Computed values

Task: estimate the DFT (PBEsol) result for Cd3MgS3Se (P3m1) (remark: without LO-TO splitting).
Answer: highest-frequency Γ mode without LO–TO splitting 349 cm⁻¹